Computed values

Formula & System & Method & Remark & Stable charge state q for EF anywhere in the GaN band gap [e] \\
\hline
interface-adjacent H interstitial in the SiO2/GaN(1-100) heterostructure & distance to interface 2 = 2.9 Å, in a-SiO2, CN(O) = 1 at q = +1, CN(Ga) = 2 at q = -1 & HISS & one site in one model; shallow levels aren't counted; its depth differs with its charge & 1 \\
Si on Ga's site near the interface of Si3N4 on the polar faces of GaN & 0.8 Å into the GaN from interface 1, the Ga face, (0001), of GaN against Si3N4 & TASK & one site in one model; shallow levels aren't counted & 1 \\